DFT results

Task: estimate the DFT-r2SCAN result for a Ga atom (bonded to 4 O; to 5 O without the defect; 1.98 Å from the defect) at an O vacancy (charge +2; the missing O was bonded to 1 Ga and 2 Zn; nearest metals Ga at 2.0 Å, Zn at 2.1 Å, Zn at 2.7 Å, Ga at 3.1 Å and Ga at 3.1 Å) in a-InGaZnO4 obtained at a quenching rate of 3 K ps⁻¹ (remark: not checked against measurements; a learned potential made the glass; the structure isn't a minimum in HSE06; includes a lasting rearrangement of the glass; without the cell's charged background, about 0.2 eV higher per unit of positive charge; with the core hole its sign may differ).
Answer: initial-state ΔBE(Ga 1s) vs. the Ga mean in the defect-free film -0.09 eV and initial-state Ga 1s core-level binding energy shift relative to the same atom in the defect-free structure -0.06 eV